Computed values

compound; space group; system; experiment; method; remark; result
L12 Fe3Pt; Pm-3m; -; ordered moment = 2.7 μB (ordered fcc, for Fe); LDA; -; "electronic density of states near the Fermi level (within about 0.2 eV) 1.305 states/eV per atom; average vF 2.894 10⁵ m/s; electron spin polarization in an energy window around EF -37.57 %; maximum atom-resolved spin moment 2.571 μB"
Sr2AuSb; P4/mmm; -; -; r2SCAN; -; "electronic density of states near the Fermi level (within about 0.2 eV) 0.285 states/eV per atom; average vF 6.566 10⁵ m/s; relative energy vs. the Fm-3m polymorph 91.17 meV/atom"
Y2MoO2; I4/mmm; -; -; PBEsol; not the ground state; "electronic density of states near the Fermi level (within about 0.2 eV) 0.445 states/eV per atom; shear modulus (VRH average) 36.50 GPa; Hill Young's modulus EH 95.35 GPa; stiffness matrix element C11 137.2 GPa; stiffness matrix element C12 85.77 GPa; stiffness matrix element C13 54.95 GPa"
Au2In2Sb; P-3m1; -; -; PBEsol; doubtful; electronic density of states near the Fermi level (within about 0.2 eV) 0.388 states/eV per atom
Ta4Mo; I4/m; -; -; HSE06; -; electronic density of states near the Fermi level (within about 0.2 eV) 0.795 states/eV per atom
A15 Nb3Au; -; biaxial ε∥ = +1%, (110) plane; -; r2SCAN; -; "electronic density of states near the Fermi level (within about 0.2 eV) 1.413 states/eV per atom; energy difference ΔE with respect to the unstrained lattice 2.825 meV/atom; half-trace of the in-plane stress tensor (compression negative) 2.580 GPa"
Mn3Pb; P63/mmc; -; -; r2SCAN; -; "electronic density of states near the Fermi level (within about 0.2 eV) 0.695 states/eV per atom; electron spin polarization in an energy window around EF -55.29 %; maximum atom-resolved spin moment 4.051 μB"
MnPb2; I4/mcm; shear strain of +3% between the [110] and [001] directions; -; LDA; -; "electronic density of states near the Fermi level (within about 0.2 eV) 0.694 states/eV per atom; maximum atom-resolved spin moment 3.586 μB"
IrCuZnGa; I-4m2; -; -; LDA; -; "electronic density of states near the Fermi level (within about 0.2 eV) 0.301 states/eV per atom; average vF 7.286 10⁵ m/s"
MgCuLa; P-62m; -; -; PBEsol; -; electronic density of states near the Fermi level (within about 0.2 eV) 0.802 states/eV per atom
HfTe2; P63mc; +2% biaxial strain in the (0001) plane, other dimensions held; -; MS0; -; electronic density of states near the Fermi level (within about 0.2 eV) 0.186 states/eV per atom
BaRu2Sb2; I4/mmm; -; -; TM; -; electronic density of states near the Fermi level (within about 0.2 eV) 0.389 states/eV per atom
cobalt monosilicide; C2/m; -; -; HSE06; -; "electronic density of states near the Fermi level (within about 0.2 eV) 0.458 states/eV per atom; average vF 5.924 10⁵ m/s"
Hf2ZrSe4Te2; P3m1; -; -; r2SCAN; -; electronic density of states near the Fermi level (within about 0.2 eV) 0.138 states/eV per atom
Ga3NPSb; P3m1; shear strain of +0.75% between the [0001] and [11-20] directions; -; MGGAC; -; electronic density of states near the Fermi level (within about 0.2 eV) 0.130 states/eV per atom
α-Ti; P63/mmc; -; -; HSE03; -; "electronic density of states near the Fermi level (within about 0.2 eV) 0.644 states/eV per atom; average vF 3.871 10⁵ m/s"